Simulation summary

AsGa7P6 (No. 8), neutral vacancy on the P sublattice (V_P) (site 6 of 6), 28 atoms/cell by HSE06 → computed largest spacing between adjacent energy levels near the Fermi level 0.733 eV, computed E_gap (HOMO-LUMO) 0.000 eV
(11-20) Cl6Cr2In surface (No. 162), t_film = 12.4 Å by r2SCAN → specific surface energy 0.10 J m-2
NbSn5 (Pmma), neutral O interstitial, 24-atom cell by PBEsol → D(E) averaged from about 0.4 eV below to about 0.4 eV above EF 0.462 states/eV per atom
CdCu2SnTe4 (No. 121), Fe incorporated on the Cd sublattice (Fe_Cd), sublattice concentration 1/4 by r2SCAN → cell length a 6.225 Å, lattice constant c 12.29 Å, mean distance between the dopant and its 4 nearest neighbours 2.640 Å, relative variation of the volume per atom -1.578 %
Ag3AsO4 (No. 218), Sc incorporated on the As sublattice (Sc_As), sublattice concentration 1/4 by HSE06 → D(E) averaged from about 0.4 eV below to about 0.4 eV above EF 0.337 states/eV per atom
(100) As4Cd2GeSn surface (No. 121), t_film = 11.8 Å by HSE06 → E_vac − E_CBM 4.51 eV
AgCuPt2Sc4 (No. 166) by r2SCAN → D(E) averaged from about 0.4 eV below to about 0.4 eV above EF 0.623 states/eV per atom
Fe4Ge5Si3 (No. 5) by PBEsol → bulk elastic modulus 138 GPa
CsCl-type RuSi, Fe incorporated on the Si sublattice (Fe_Si), sublattice concentration 1/16 by PET-OMat-S (machine-learned potential) → substitution energy 1.11 eV
CdP2Rb4 (No. 166), Ge incorporated on the P sublattice (Ge_P), sublattice concentration 1/8 by r2SCAN → cell length a 5.986 Å, lattice constant c 28.01 Å, average distance from the dopant site to its nearest neighbor 2.533 Å, relative variation of the volume per atom 1.768 %
NiCo2Ge2 (P-6m2) by LDA (remark: not the ground state) → computed VBM–CBM gap 0.00 eV
GaS (No. 58) by HISS → computed Eg^dir 3.206 eV; vs measured: GaS (P63/mmc): smallest direct gap 2.8 eV (298 K, approximate one-photon absorption edge)
W3Al (Pm-3n), Cd substituting for Al, 1 in 8 by BEEF-vdW → D(E) averaged from about 0.4 eV below to about 0.4 eV above EF 0.383 states/eV per atom
Bi2LaO6Sc (No. 146), Sn incorporated on the Bi sublattice (Sn_Bi) (site 2 of 2), sublattice concentration 1/6 by r²SCAN+D3(BJ)-ATM → total spin moment per cell 1 Bohr magnetons, maximum spin magnetic moment on a single atom 0.173 Bohr magnetons
InAl3BAs5 (R3m), (11-20) surface, 5.9 Å film by PBEsol → E_vac − E_CBM 4.64 eV
Al2As6BGa3 (No. 1), Zn incorporated on the Al sublattice (Zn_Al) (site 1 of 2), sublattice concentration 1/4 by r2SCAN → substitution energy 1.13 eV
La5Ag4Al (P4/mmm) by BEEF-vdW → D(E) averaged from about 0.4 eV below to about 0.4 eV above EF 1.092 states/eV per atom
Ba3As (R-3m) by PBEsol → cell volume per atom 53.7 Å^3/atom
Co4Rh (No. 187) by WC → D(E) averaged from about 0.4 eV below to about 0.4 eV above EF 1.141 states/eV per atom, near-EF spin polarization -29.61 %, maximum spin magnetic moment on a single atom 1.840 Bohr magnetons
Al3GaIn6P10 (No. 5) by SevenNet-0 (machine-learned potential) → polycrystalline longitudinal elastic wave velocity vl 5.113 km/s, isotropic aggregate VS 2.706 km/s, Debye temperature derived from elastic moduli 312.4 K
(100) Al5Ni2Ta surface (No. 139), t_film = 9.8 Å by HSE06 → computed VBM–CBM gap 0.00 eV
Ba2CaO6Ru (No. 87), neutral vacancy on the O sublattice (V_O) (site 1 of 2), 30 atoms/cell by PBEsol+DMFT (remark: not the ground state) → largest screened d-shell local moment in the paramagnetic phase 2.210 Bohr magnetons, maximum instantaneous local moment of a d shell 2.562 Bohr magnetons
(100) FeSe2Tl surface (No. 12), t_film = 5.1 Å by PBEsol → magnetic moment per atom 0.19 Bohr magnetons per atom
(10-11) Al2Cr2V3 surface (No. 166), t_film = 14.3 Å by PBEsol+DMFT → largest screened d-shell local moment in the paramagnetic phase 4.066 Bohr magnetons, maximum instantaneous local moment of a d shell 4.206 Bohr magnetons